monoclinic HfO2 in No. 14, tungsten atom occupying a hafnium lattice site next to the oxygen self-interstitial, charge +1, spin 1/2, about C1 symmetry, nucleus: O with 1 O at 2.03 Å and 3 Hf at 2.09 to 2.19 Å, 2.03 Å from the atom with the most spin; hybrid DFT (HSE06) (remark: this charge is never the stable one); isotropic ¹⁷O HFCC -50.1 MHz; anisotropic ¹⁷O hyperfine coupling constant b (A∥ = a + 2b) -67.6 MHz; ¹⁷O nuclear quadrupole coupling e²Qq/h -4.14 MHz; quadrupole asymmetry parameter 0.32; net spin within the atom's Voronoi cell 0.398 electrons; PAW-sphere s spin population of the atom 0.009 electrons
θ-Al2O3, silicon atom occupying an aluminum lattice site next to interstitial hydrogen, charge +1, spin 1/2, on the Al site with 4 O at a mean 1.77 Å, about C1 symmetry, nucleus: O with 1 H at 1.41 Å and 3 Al at 1.80 to 1.94 Å, 1.41 Å from the atom with the most spin; PBEsol on HSE06 geometries (remark: this charge is never the stable one); isotropic ¹⁷O HFCC -129 MHz; anisotropic ¹⁷O hyperfine coupling constant b (A∥ = a + 2b) -30.0 MHz; net spin within the atom's Voronoi cell 0.188 electrons
baddeleyite (ZrO2), lanthanum atom occupying a zirconium lattice site next to a niobium atom occupying a zirconium lattice site, charge -1, spin 1/2, about C1 symmetry, nucleus: O with 1 Zr at 2.02 Å, 1 Nb at 2.03 Å and 1 La at 2.41 Å, 2.03 Å from the atom with the most spin; DD-PBE0 on HSE06 geometries; isotropic ¹⁷O HFCC 3.70 MHz; anisotropic ¹⁷O hyperfine coupling constant b (A∥ = a + 2b) -4.07 MHz; ¹⁷O nuclear quadrupole coupling e²Qq/h -1.94 MHz; net spin within the atom's Voronoi cell 0.036 electrons